Q: What does DD-PBE0 give for F_O in a-InGaZnO₄ (O site, original bond lengths 1.82 Å (Ga), 2.01 Å (Zn), 2.11 Å (In)) (remark: a learned potential made the glass; not checked against measurements; one site in one model; includes a lasting rearrangement of the glass)?
A: The Fermi level, counted upwards from the conduction band minimum, at which the ion takes two electrons and parts into a neutral O vacancy and a distant ion (charge +1) is -0.07 eV.

Task: estimate the r2SCAN+rVV10 on rev-vdW-DF2 geometries result for an ordered monolayer of the alcohol C8H18O (R-OH → RO* + ½ H2, R = octyl) on bare Mo(110) (3.58 molecules per nm², 1 per cell) (remark: this kind of calculation missed its lab check; such changes were mostly too negative).
Answer: coating-induced work function change -1.73 eV

Task: estimate the TASK on r2SCAN geometries result for 4H-SiC (P63mc) with Cd on 6.25% of the C sites (3.0×10²¹ cm⁻³) (periodic array of neutral dopants, site beside 4 Si (hexagonal), at the undoped r2SCAN lattice, site symmetry 3m, no spin-orbit coupling) (remark: not checked against measurements; the structure may be peculiar to so small a cell; another form is close in energy, and other methods may prefer it; one dopant per cell can't show mixed charge states).
Answer: free carriers per dopant in the host bands 0.00

Task: estimate the r2SCAN ΔSCF on r2SCAN+rVV10 geometries result for a surface Co atom (bonded to 9 Co, and to Cl of the adsorbate; level with the adsorbate-free surface's top heavy atom; one of 8 alike) beside reacted InCl3 (split into In (on Co) and 3 × Cl (on Co)) on bare Co(0001) (coverage 1.19 per nm²) (remark: its lab check passed, but had no case like this; its calibration, in a metal, may not carry over; other products may be lower; about the mean of a spin-split line).
Answer: Co 2p3/2 binding energy (referenced to the Fermi level, calibrated to one measured line) 778.29 eV

Q: What does RPBE//rev-vdW-DF2 give for the decomposition of chemisorbed or physisorbed SiICH₃ to surface-bound SiCH₃ and I on Si/Ti-terminated Ti₅Si₃(0001) (remark: the program warned about an electronic state; the saddle is mainly another motion than the bond's breaking)?
A: The transition-state energy relative to the adsorbed reactant is 0.51 eV.

Task: estimate the RPBE result for In3 cluster adsorbed on clean TiC(100) (minimum-energy configuration found, non-reacted with the surface) (remark: the same calculation in r2SCAN+rVV10 missed its lab check).
Answer: island binding energy per atom with respect to well-separated adatoms (> 0 if bound) 0.13 eV, detachment energy of one atom to an isolated adatom 0.41 eV and E_b/n relative to isolated gas-phase atoms (positive = bound) 1.77 eV

Q: What does HSE06 give for H interstitial near the amorphous Al₂O₃/amorphous Si₃N₄ interface (4.6 Å deep in the amorphous Al₂O₃ measured from interface #1, number of bonds: 1 to O for charge +1 e, 1 to Al for charge -1 e) (remark: one site in one model; a metastable level; the H stays a proton, with its electrons on the stack's own atoms; its depth differs with its charge; this method missed its lab check)?
A: The Fermi level above the amorphous Si₃N₄ VBM at which charge states +1 and 0 have equal formation energy is 2.76 eV, the trap depth below the conduction band of amorphous Si₃N₄, +1/0 transition is 1.68 eV, the Fermi level above the amorphous Al₂O₃ VBM at which charge states +1 and 0 have equal formation energy is 5.17 eV and the trap depth below the conduction band of amorphous Al₂O₃, +1/0 transition is 0.26 eV.

Task: estimate the r2SCAN+rVV10 result for the etch step (*N)(*O)2Si(NH2) + HF(g) → (*O)2SiF(NH2) + *NH (HF breaking the Si-N back bond) on amorphous Si2N2O with 1.7 NH2, 3.4 OH and 3.4 NH per nm² (at the Si that starts bonded to O at 1.63, O at 1.64, N at 1.71 and N at 1.72 Å, whose 1.72 Å bond breaks, 1.18 nm² cell) (remark: its edge-sharing tetrahedra may be unusually reactive; one patch of a glass that a learned potential made; one site of one small amorphous model; the surface is metastable, as it has a lower form).
Answer: zero-point energy correction to the reaction energy relative to the separated reactants 0.15 eV

Q: What does HSE06 on r2SCAN geometries give for a Zn atom (bonded to 4 O at 1.98 to 2.07 Å) in a-InGaZnO (In:Ga:Zn = 3:2:1) (pristine, quenched model 8) (remark: such values missed their lab check; a learned potential made the glass)?
A: The ⁶⁷Zn NMR quadrupolar coupling parameter C_Q is 19.7 MHz.

Q: What does HSE06 give for manganese replacing gallium complexed with zinc replacing gallium in wurtzite gallium nitride [#186] (charge -1, spin 2, about Cs symmetry, nucleus: Ga with 4 N at 1.93 to 1.95 Å, 3.21 Å from the atom with the most spin, mean of 2 alike) (remark: the isotropic part lacks core polarization)?
A: The ⁶⁹Ga principal hyperfine coupling constant (smallest in magnitude) is 12.7 MHz, the middle principal value of A(⁶⁹Ga) by magnitude is 13.6 MHz and the largest-magnitude principal value of the ⁶⁹Ga hyperfine tensor is 15.6 MHz.

Task: estimate the r2SCAN+rVV10 + harmonic transition-state theory on rescaled r2SCAN geometries and vibrations result for S migration by the interstitial mechanism in Al [Fm-3m] (under 1 bar each of H2S and H2, as if the solution stayed dilute and no compound formed) (remark: not checked against measurements; the barrier differs much at the rougher settings that chose the path).
Answer: log₁₀[Φ/(atoms m⁻¹ s⁻¹)] at 100 °C -14.4, log₁₀[Φ/(atoms m⁻¹ s⁻¹)] at 400 °C 0.9 and log₁₀[Φ/(atoms m⁻¹ s⁻¹)] at 800 °C 8.2

Task: estimate the harmonic transition-state theory on r2SCAN+rVV10//rev-vdW-DF2 result for the reaction CH3OH* + F* → CH3O* + HF* on Ir(211) precovered with 12.8 F per nm² (1.09 nm² cell) (remark: the same calculation in rev-vdW-DF2 missed its lab check on clean surfaces' barriers; the layer rearranges into a higher form than its reference, and a lower one may exist).
Answer: 200 °C forward rate constant per site at unit coverages, log10(k/s⁻¹) 13.0, 300 °C forward rate constant per site at unit coverages, log10(k/s⁻¹) 13.1 and 400 °C forward rate constant per site at unit coverages, log10(k/s⁻¹) 13.1

Q: What does RPBE//rev-vdW-DF2 give for SiH₄(a) → SiH₃(a) + H(a) on Si-terminated Mo₃Si(110) predosed to a coverage of 6.7 I atoms/nm² (A = 1.35 nm²) (remark: the layer rearranges into a higher form than its reference, and a lower one may exist; it binds differently on the clean surface)?
A: The transition-state energy relative to that on the clean surface, both referenced to the gas phase is 2.25 eV.

Q: What does ωB97M-V/SMD//B3LYP-D4 give for the aqueous oxidation of the Si-H bond of Si(SiH₃)₂F-H (a cluster model of silicon) by H₂O₂ with F⁻ (3 additional explicit water molecules, 1 M preassociated etchant, stepwise oxidation) (remark: this method missed its lab check; the change with temperature is unreliable)?
A: The ΔG‡(80 °C, largest rise from reactants or any earlier minimum, incl. off-path) is 89.2 kJ/mol and the log10(k_Eyring/s⁻¹) per bond at 80 °C with 1 mol/L pre-associated etchant is -0.3.

Task: estimate the r2SCAN on r2SCAN+rVV10 geometries result for intact adsorbed C2H2 on clean C54-TiSi₂(001) (surface coverage 0.64 nm⁻²) (remark: the thin slab distorts; the surface is metastable, as it has a lower form).
Answer: work function Φ of the adsorbate/substrate system 3.76 eV

Task: estimate the PBEsol on HSE06 geometries result for oxygen replacing nitrogen complexed with zirconium replacing aluminum in w-aluminum nitride (charge +1, spin 1/2, about Cs symmetry, nucleus: Al with 4 N at 1.86 to 1.93 Å, 2.95 Å from the atom with the most spin, mean of 2 alike).
Answer: e²qQ/h of ²⁷Al -5.19 MHz and atomic spin population (Voronoi partitioning) 0.017 electrons

Q: What does DD-PBE0 on HSE06 geometries give for fluorine replacing oxygen complexed with lutetium replacing hafnium in monoclinic hafnium oxide (charge -1, spin 1/2, on the O site with 3 Hf at a mean 2.08 Å, about C1 symmetry, nucleus: Hf with 7 O at 2.07 to 2.25 Å, 3.2 Å from the atom with the most spin) (remark: hardly checked against measurements for such a metal; the orbital term is left out, and may be large; the isotropic part lacks core polarization)?
A: The Hf-177 isotropic HFCC is -17.7 MHz and the axial part (A∥ − A_iso)/2 of the ¹⁷⁷Hf hyperfine tensor is 6.07 MHz.

Q: What does r2SCAN ΔSCF give for an O atom (neighbours Ga at 1.84 Å (which has 4 O), Ga at 1.87 Å (5 O), In at 2.19 Å (5 O)) in a-InGaZnO (In:Ga:Zn = 1:4:1) (pristine, quenched model 4) (remark: not checked against measurements; a learned potential made the glass)?
A: The O 1s core-level binding energy shift relative to the O average in the defect-free film is 0.06 eV.

Task: estimate the r2SCAN on HSE06 geometries result for O on C's site next to Sn on C's site in C [Fd-3m] (charge -1, spin 1/2, about C1 symmetry, nucleus: C with 4 C at 1.52 to 1.55 Å, 2.28 Å from the atom with the most spin) (remark: in a test radical the isotropic part was over 25% off the all-electron value).
Answer: ¹³C isotropic hyperfine parameter a_iso 57.4 MHz and axial component b of the carbon-13 hyperfine tensor (A∥ = a + 2b) 5.12 MHz

Q: What does rev-vdW-DF2 give for the band of the Si-O stretch of OH bonded to Si (mixed with the motion of the slab's own bonds; bend of OH bonded to Si; 2 modes per cell) at the reacting site after the step O-H* + HfCl4 → O-HfCl3* + HCl on Si₀.₅Ge₀.₅(100) with OH bonded to each dimer's Si and H bonded to its Ge, alternating from side to side along the dimer row (simulation cell of 1.2 nm²) (remark: one random arrangement of the alloy; the product may have lower forms)?
A: The mean bond length ⟨r⟩ of the stretching bonds is 1.669 Å.

Task: estimate the DD-RSH-CAM result for interstitial palladium in cubic ordered InAs₀.₂₅P₀.₇₅ [#215] (chemically ordered alloy).
Answer: Pd–P nearest-neighbour bond length for charge 0 2.51 Å

Q: What does HSE06 give for gallium replacing silicon complexed with interstitial copper in α-quartz silica [#154] (charge +1, spin 1/2, about C1 symmetry, nucleus: Ga with 4 O at 1.74 to 1.91 Å, part of the defect, 2.8 Å from the atom with the most spin) (remark: the isotropic part lacks core polarization)?
A: The ⁶⁹Ga principal hyperfine coupling constant (smallest in magnitude) is -10.8 MHz, the middle principal value of A(⁶⁹Ga) by magnitude is -12.2 MHz and the largest-magnitude principal value of the ⁶⁹Ga hyperfine tensor is -12.5 MHz.

Q: What does HSE06 give for nitrogen replacing oxygen complexed with titanium replacing hafnium in hafnon (hafnium silicate) (energetically preferred configuration in each charge state) (remark: the supercell may bias an open shell's anisotropy; not checked against measurements)?
A: The minimum principal component of the elastic dipole tensor for q = 0 (positive = expansive) is -8.8 eV, the second-largest principal component of the elastic dipole tensor for charge state 0 (positive if the defect expands the lattice) is -6.4 eV and the largest principal value of the elastic dipole tensor in charge state 0 (positive for lattice expansion) is -3.4 eV.

Q: What does HSE06 give for a substitutional indium impurity complexed with a substitutional platinum impurity in c-silicon (energetically preferred configuration in each charge state) (remark: the spin is unsure)?
A: The (0/−1) acceptor level above the valence band is 0.70 eV, the linear pressure coefficient of ε(0/-1) − E_VBM is -7 meV/GPa and the pressure coefficient of the depth of the (0/-1) charge transition level below the conduction band edge is -11 meV/GPa.